First-principles data

Task: estimate the r2SCAN result for La2Ni4GeSb3 in P-4m2, #115.
Answer: formation energy per atom -0.75 eV atom⁻¹

Q: What does r2SCAN give for La3GaTe2 in Fddd, #70?
A: The formation energy per atom is -1.46 eV atom⁻¹.

Task: estimate the HSEsol result for HgZn3Se4 in Pmn21.
Answer: formation energy per atom -0.72 eV atom⁻¹

Q: What does r2SCAN+rVV10 give for LiAgI2 in P3m1?
A: The formation energy per atom is -0.80 eV atom⁻¹.

Task: estimate the r2SCAN result for Au7CdAl2 in I4/mmm, #139.
Answer: formation energy per atom -0.25 eV atom⁻¹

Task: estimate the r2SCAN result for FePt5 in Cmmm, #65.
Answer: formation energy per atom -0.22 eV atom⁻¹

Task: estimate the r2SCAN result for Ca3Pt3Ga in Cmcm, #63.
Answer: formation energy per atom -1.00 eV atom⁻¹

In the lab, BaO2 (I4/mmm) shows a formation enthalpy of -634.3 kJ/mol (single crystal, 298 K).
Task: estimate the r2SCAN result for tetragonal BaO2 in I4/mmm, #139.
Answer: formation energy per atom -2.09 eV atom⁻¹

Q: What does r2SCAN give for SrHf15Ti16Al16 in P-3m1 (no spin)?
A: The formation energy per atom is -0.28 eV atom⁻¹.

Task: estimate the r2SCAN+rVV10 result for Sb(BF4)F4 in P21/c, #14.
Answer: formation energy per atom -2.64 eV atom⁻¹

Q: What does r2SCAN give for KMg5Sn2 in R-3m?
A: The formation energy per atom is -0.16 eV atom⁻¹.

Q: What does HSE06+D3 give for MgCd3S4 in P-43m?
A: The formation energy per atom is -0.95 eV atom⁻¹.